Simulation summary

When the (110) surface plane of ordered Ba0.5Sr1.5Zn in C2/m, #12 (4.3 Å thick layer) is calculated with HSEsol, the work function is 2.37 eV.